Simulation summary

Crystal; Space group; Case; Method; Work function Φ [eV]
tetragonal Nb1 V5 W4; P4/mmm; (110) surface, thickness t = 6.5 Å; MS-B86bl; 4.71
Ru5 W1; -; (10-10) film, approximately 8 Å in thickness, {11-20}-oriented in the parent hexagonal frame, copper in place of the outermost ruthenium; LDA; 5.16
Co2Al3; I4/mmm; (101) surface, 8.6 Å film; GGA-PBEsol; 4.30
orthorhombic Ag1 W7; Cmmm; (010) surface, thickness t = 6.6 Å; r2SCAN+rVV10+SOC; 4.92